Simulation summary

optB88-vdW gives Fe2CoNi (P4/mmm) a density of electronic states g(E) within roughly 0.4 eV on either side of the Fermi level of 1.229 states/eV per atom, a spin polarization P close to the Fermi level of -11.01 % and a maximum local spin moment of 2.522 μB.

PBEsol predicts that orthorhombic IrNi5Cu2Al8 (Cmmm, no. 65) has a density of electronic states g(E) within roughly 0.4 eV on either side of the Fermi level of 0.358 states/eV per atom.

PBE predicts that CuAlCr4S8 (F-43m) (remark: doubtful) has a density of electronic states g(E) within roughly 0.4 eV on either side of the Fermi level of 0.086 states/eV per atom and a spin polarization P close to the Fermi level of 32.23 %.

PBEsol predicts that ZrNb3Si2C6 (P3m1) has a density of electronic states g(E) within roughly 0.4 eV on either side of the Fermi level of 0.294 states/eV per atom.

PBEsol gives L10 MnPd (P4/mmm) (+5.4% shear strain between [100] and [001]) (remark: doubtful: the run may have ended in a false, metastable or unconverged electronic or spin state) a density of electronic states g(E) within roughly 0.4 eV on either side of the Fermi level of 0.484 states/eV per atom.

PBE predicts that Nb2CN (Imm2) has a density of electronic states g(E) within roughly 0.4 eV on either side of the Fermi level of 0.442 states/eV per atom and an energy relative to the P4/nmm ordering of -9.715 meV/atom.

r2SCAN predicts that trigonal Hf2WMo3N6 (P3m1, no. 156) ((0001) biaxial strain, ε = -2.25%) has a density of electronic states g(E) within roughly 0.4 eV on either side of the Fermi level of 0.321 states/eV per atom, a ΔE vs. the undeformed cell of 21.34 meV/atom and a ⟨σ∥⟩ (tension positive) of -15.01 GPa.

PBEsol gives orthorhombic Ru2IrAg (Pmm2, no. 25) a density of electronic states g(E) within roughly 0.4 eV on either side of the Fermi level of 1.133 states/eV per atom.

AM05 gives orthorhombic ordered WGe0.6Si1.4 (Fmm2, no. 42) a density of electronic states g(E) within roughly 0.4 eV on either side of the Fermi level of 0.174 states/eV per atom.

PBE predicts that tetragonal VFeNiSi (I-4m2, no. 119) (16 GPa) has a density of electronic states g(E) within roughly 0.4 eV on either side of the Fermi level of 0.997 states/eV per atom and a maximum local spin moment of 0.918 μB.

WC gives monoclinic Au3Cu5Sn8 (Pm, no. 6) (uniaxially strained by +1% along [001]) a density of electronic states g(E) within roughly 0.4 eV on either side of the Fermi level of 0.323 states/eV per atom.

rVV10 predicts that rhombohedral ZnIn2P2I2 (R3m, no. 160) (using the ZnIn2P2Br2 cell parameters) has a density of electronic states g(E) within roughly 0.4 eV on either side of the Fermi level of 0.315 states/eV per atom.

PBE gives monoclinic ordered Zr0.5Ti0.5H (Pm, no. 6) ((001) biaxial strain, ε = +1.5%) a density of electronic states g(E) within roughly 0.4 eV on either side of the Fermi level of 0.656 states/eV per atom, a ΔE vs. the undeformed cell of 3.129 meV/atom and a ⟨σ∥⟩ (tension positive) of 2.997 GPa.

r2SCAN predicts that tetragonal Mn3IrC (P-4m2, no. 115) has a density of electronic states g(E) within roughly 0.4 eV on either side of the Fermi level of 0.507 states/eV per atom and a maximum local spin moment of 3.054 μB.

LDA gives orthorhombic CoPt2Ni9 (Cmmm, no. 65) a density of electronic states g(E) within roughly 0.4 eV on either side of the Fermi level of 1.549 states/eV per atom, a spin polarization P close to the Fermi level of -53.88 % and a maximum local spin moment of 1.831 μB.

MS2 gives trigonal Ti3Mo3C2N4 (P3m1, no. 156) (using the Hf3Mo3C2N4 cell parameters) a density of electronic states g(E) within roughly 0.4 eV on either side of the Fermi level of 0.464 states/eV per atom.

PBEsol gives trigonal Si3C (P3m1, no. 156) a density of electronic states g(E) within roughly 0.4 eV on either side of the Fermi level of 0.223 states/eV per atom.

PBEsol predicts that monoclinic Hf3Ti2CrN6 (Pm, no. 6) has a density of electronic states g(E) within roughly 0.4 eV on either side of the Fermi level of 0.395 states/eV per atom, a spin polarization P close to the Fermi level of 0.31 % and a maximum local spin moment of 1.885 μB.

r2SCAN predicts that trigonal HfZrTi2W8 (P3m1, no. 156) ((0001) in-plane biaxial strain of +2.4%, no out-of-plane cell relaxation) has a density of electronic states g(E) within roughly 0.4 eV on either side of the Fermi level of 0.520 states/eV per atom, a ΔE vs. the undeformed cell of 31.91 meV/atom and a ⟨σ∥⟩ (tension positive) of 11.34 GPa.

r2SCAN predicts that orthorhombic Mg2La (Immm, no. 71) has a density of electronic states g(E) within roughly 0.4 eV on either side of the Fermi level of 0.775 states/eV per atom and a ΔE (vs. Cmcm phase) of -48.18 meV/atom.

PBE gives Ni2PAs (Amm2) (-1.5% biaxial strain in the (001) plane) a density of electronic states g(E) within roughly 0.4 eV on either side of the Fermi level of 0.535 states/eV per atom.

PBEsol gives rhombohedral MnFe2PdNi12 (R-3m, no. 166) a density of electronic states g(E) within roughly 0.4 eV on either side of the Fermi level of 1.057 states/eV per atom, a spin polarization P close to the Fermi level of -40.47 % and a maximum local spin moment of 2.917 μB.

LDA gives Hf4S2Se3Te3 (P3m1) a density of electronic states g(E) within roughly 0.4 eV on either side of the Fermi level of 0.211 states/eV per atom.

LAK predicts that trigonal Ru2Pd5Ge2Si2 (P3m1, no. 156) has a density of electronic states g(E) within roughly 0.4 eV on either side of the Fermi level of 0.451 states/eV per atom.

AM05 gives orthorhombic Nb8C3N5 (Amm2, no. 38) (uniaxially strained by +2.25% along [010]) a density of electronic states g(E) within roughly 0.4 eV on either side of the Fermi level of 0.435 states/eV per atom.

PBE gives W3MoSi8 (C2/m) a density of electronic states g(E) within roughly 0.4 eV on either side of the Fermi level of 0.137 states/eV per atom.

SCAN predicts that RuCo2NiSi8 (R3m) has a density of electronic states g(E) within roughly 0.4 eV on either side of the Fermi level of 0.301 states/eV per atom.

PBE gives hexagonal ordered CuTe0.5Se0.5 (P-6m2, no. 187) (6 GPa) a density of electronic states g(E) within roughly 0.4 eV on either side of the Fermi level of 0.344 states/eV per atom.

PBEsol gives monoclinic Hf5C5O2 (C2/m, no. 12) (using the Hf5N5O2 cell parameters) a density of electronic states g(E) within roughly 0.4 eV on either side of the Fermi level of 0.227 states/eV per atom.

PBEsol gives tetragonal Ba4ScSbTa2O12 (P4/mmm, no. 123) (+2% strain along the [110] axis, no transverse cell relaxation) a density of electronic states g(E) within roughly 0.4 eV on either side of the Fermi level of 0.122 states/eV per atom and a uniaxial stress σ (positive in tension) of 5.519 GPa.

PBEsol gives trigonal B2NP (P3m1, no. 156) a density of electronic states g(E) within roughly 0.4 eV on either side of the Fermi level of 0.035 states/eV per atom.

r2SCAN+D3(BJ) predicts that orthorhombic NbW2MoSe8 (Pmm2, no. 25) ((010) biaxial strain, ε = +0.75%) (remark: doubtful: the average over energy may be far from the value at the Fermi level itself, and can even change the other way) has a density of electronic states g(E) within roughly 0.4 eV on either side of the Fermi level of 0.233 states/eV per atom.